Simulation summary

BaF2 (P63/mmc), at 4 GPa; hybrid DFT (HSE06); strong optical absorption onset E<sub>onset</sub> at 10 μm⁻¹ 9.134 eV; reflectance R at λ = 589 nm 5.376 %; refractive index at 589 nm 1.604; absorption index k at 589 nm 0.000; refractive index at 193 nm 1.713; absorption index k at 193 nm 0.000; vs measured: BaF2 (cubic, Fm-3m) at ambient pressure: refractive index = 1.4744 (single crystal, at 589 nm, 298 K)
BeMnS<sub>2</sub> (I-42d); LAK; strong optical absorption onset E<sub>onset</sub> at 10 μm⁻¹ 3.483 eV; reflectance R at λ = 589 nm 17.09 %; refractive index at 589 nm 2.409; absorption index k at 589 nm 0.000; refractive index at 193 nm 2.406; absorption index k at 193 nm 1.112
2H-strontium nickelate; hybrid DFT (HSE06); strong optical absorption onset E<sub>onset</sub> at 10 μm⁻¹ 3.491 eV; refractive index at 589 nm 2.510; absorption index k at 193 nm 1.275
silicon diselenide (Ibam), 6 GPa; TASK; strong optical absorption onset E<sub>onset</sub> at 10 μm⁻¹ 3.981 eV; reflectance R at λ = 589 nm 18.74 %; refractive index at 589 nm 2.526; absorption index k at 589 nm 0.000; refractive index at 193 nm 2.996; absorption index k at 193 nm 1.531
Zn3Pb5Se4Te4 (Cm); HSE12; strong optical absorption onset E<sub>onset</sub> at 10 μm⁻¹ 2.365 eV; reflectance R at λ = 589 nm 31.56 %; refractive index at 589 nm 3.559; absorption index k at 589 nm 0.117; refractive index at 193 nm 1.391; absorption index k at 193 nm 1.917
InSe (Pnnm); hybrid DFT (HSE06); strong optical absorption onset E<sub>onset</sub> at 10 μm⁻¹ 2.119 eV; reflectance R at λ = 589 nm 41.16 %; refractive index at 589 nm 4.538; absorption index k at 589 nm 0.424; refractive index at 193 nm 1.527; absorption index k at 193 nm 2.241
ScInS<sub>3</sub> (Cmc2<sub>1</sub>); HSE06+D3(BJ); strong optical absorption onset E<sub>onset</sub> at 10 μm⁻¹ 3.532 eV; reflectance R at λ = 589 nm 20.03 %; refractive index at 589 nm 2.620; absorption index k at 589 nm 0.000; refractive index at 193 nm 2.059; absorption index k at 193 nm 1.742
rhombohedral sulfur, (11-20) plane strained biaxially by -2.25%; r2SCAN+rVV10; strong optical absorption onset E<sub>onset</sub> at 10 μm⁻¹ 3.067 eV; reflectance R at λ = 589 nm 22.90 %; refractive index at 589 nm 2.835; absorption index k at 589 nm 0.006; refractive index at 193 nm 1.472; absorption index k at 193 nm 1.302; vs measured: unstrained S (orthorhombic, Fddd): refractive index = 2.04 (at 589 nm, single value)